Computed values

When cubic CuReO4 (Fd-3m) is calculated with PBEsol, the calculated band gap is 1.8 eV.
We ran PBE+D3(BJ) on Al5PAs4 (I-4) (-4.5% biaxial strain in the (001) plane, other dimensions held) and found that its calculated band gap is 1.1 eV.
We ran PBEsol0 on trigonal CaIn2Si2O8 (P-3c1) and found that its calculated band gap is 5.1 eV.
We ran PBE on rhombohedral LaSb2FeO6 (R3) (at p = 5 GPa) and found that its calculated band gap is 1.0 eV.